compound & system & functional & remark & result \\
\hline
2-atom bismuth nucleus on the clean InP(110) surface & not reacted with the substrate & HSE06+D3(BJ)//r2SCAN+rVV10 & the same calculation in r2SCAN+rVV10 missed its lab check & energy of the heaped or upright form less the flat-lying form 1.03 eV \\
gas-phase ligand exchange Ru(acac)2(CO)2 + SiH(CH3)3 → RuH(acac)(CO)2 + Si(CH3)3(OC(CH3)(CHC(CH3)(O))) & acac: acetylacetonate & PW6B95-D3(BJ)//ωB97X-D3(BJ) & not checked against measurements & reaction enthalpy at 298 K 5.3 kJ/mol \\
the gas-phase ligand exchange Ta(CH3)3Cl2 + Ga(CH3)3 → Ta(CH3)4Cl + Ga(CH3)2Cl & - & transition-state theory with Eckart tunneling on r2SCAN-D4//ωB97X-D3(BJ) & not checked against measurements; a lower saddle may exist & log10 of the rate constant in cm³ molecule⁻¹ s⁻¹ (100 °C, high-pressure limit) -18.0; log10 of the rate constant in cm³ molecule⁻¹ s⁻¹ (200 °C, high-pressure limit) -17.4; log10 of the rate constant in cm³ molecule⁻¹ s⁻¹ (300 °C, high-pressure limit) -17.0; log10 of the rate constant in cm³ molecule⁻¹ s⁻¹ (400 °C, high-pressure limit) -16.6 \\
zinc-blende CdTe & complex formed by an Ag dopant on a Cd site and a P dopant on a Te site, charge +2, Cs symmetry, local vibrational mode: the highest of 4, mainly a stretch of Ag-P & HSE06 at r2SCAN's lattice & the structure may be metastable in r2SCAN & harmonic wavenumber (64-site cell, one k-point) 321 cm-1 \\